Simulation summary

Q: What does DFT (PBEsol) give for AlGaBaS4 (space group P4/nbm)?
A: The arithmetic mean of the Voigt and Reuss shear moduli is 19.10 GPa, the Young's modulus (Voigt–Reuss–Hill average) is 48.53 GPa, the single-crystal elastic constant C11 is 59.94 GPa, the single-crystal elastic constant C12 is 17.66 GPa, the single-crystal elastic constant C13 is 17.53 GPa and the single-crystal elastic constant C33 is 98.76 GPa.